{"formula": "ordered Si₀.₅Ge₈.₅C", "sg": "Cm, monoclinic", "case": "middle one of the dopant pairs", "xc": "r2SCAN", "density of states within about 0.4 eV of the Fermi energy [states/eV per atom]": 0.096, "pairwise interaction energy ΔE_int (positive = repulsive) [eV]": 0.265}